Compound; Symmetry; Case; Method; Remark; Specific surface energy [J/m2]
Ti2N2O; Cmc21; (010) surface, 6.0 Å film; r2SCAN meta-GGA; -; 1.48
ordered Sr0.5Ca0.5F(11-20); R-3m; 12.3 Å thick film; GGA-PBEsol; -; 0.48
CaAg2Zn2(1 0 0); I4/mmm; 8.3 Å thick film; HSE06 hybrid DFT; doubtful: it includes the strain energy of another functional's geometry; 0.79
CoCu; R-3m; (0001) surface, 16.4 Å film; MEAM (force field); -; 1.24
Ba2PI(11-20); R-3m; 9.4 Å thick film; r2SCAN+SOC; doubtful: it includes the strain energy of another functional's geometry; 0.55
TaRh2(0 1 0); Cmcm; 11.9 Å thick film; r2SCAN meta-GGA; -; 2.78
Ba2CdZnO2S2(11-20); P3m1; 10.2 Å thick film; HSE06 hybrid DFT; -; 0.46
Mo4C3; R3m; (11-20) surface, 6.0 Å film; HSE12; doubtful: it includes the strain energy of another functional's geometry; 2.71
PdNiIn3(11-20); P-3m1; 6.7 Å thick film; GGA-PBEsol; -; 1.03
Cs2MoOCl5(1 0 0); I4mm; 7.2 Å thick film; r2SCAN meta-GGA; -; 0.11
CaLaPd4Ga2; P-6m2; (11-20) surface, 4.4 Å film; WC; doubtful: it includes the strain energy of another functional's geometry; 1.20
HfFePtAl(1 1 0); F-43m; 10.9 Å thick film; GGA-PBEsol; doubtful; 1.93
Co4PdNi(11-20); P3m1; 7.6 Å thick film; SOGGA; doubtful: it includes the strain energy of another functional's geometry; 2.63
Ga4AlPSb4(11-20); R3m; 4.2 Å thick film; GGA-PBEsol; -; 0.46
BaCaAg2Zn2(11-20); P-3m1; 7.0 Å thick film; r2SCAN+SOC; -; 0.75
AgSbSe3; C2/m; (100) surface, 20.4 Å film; r2SCAN meta-GGA; -; 0.26
Cu3AsSe4(0 1 0); Pmn21; 13.4 Å thick film; DFT-LDA; doubtful: it includes the strain energy of another functional's geometry; 0.43
SrGeF6 (strontium hexafluorogermanate); Fm-3m; (1 1 0)-oriented surface, 8.9 Å thick film; PET-MAD-S 1.6 (machine-learned potential); -; 0.62
Sc4FeTe(0 1 0); C2/c; 12.1 Å thick film; HSE06 hybrid DFT; doubtful: it includes the strain energy of another functional's geometry; 0.70
Ir2S3 (iridium sesquisulfide); Pbcn; (0 1 0)-oriented surface, 12.0 Å thick film; HSE06 hybrid DFT; doubtful: it includes the strain energy of another functional's geometry; 1.53
MgZnS2; I-42d; (110) surface, 9.8 Å film; HSE06 hybrid DFT; -; 0.54
In3Al2N2P3(1 0 0); Imm2; 3.8 Å thick film; r2SCAN+D3(BJ); -; 0.84
Mg3Ag3Zn2(1 0 0); Immm; 5.0 Å thick film; r2SCAN meta-GGA; -; 1.09
La2Ir2Pt2P3; I-4m2; (100) surface, 4.1 Å film; PET-MAD-S 1.6 (machine-learned potential); -; 1.44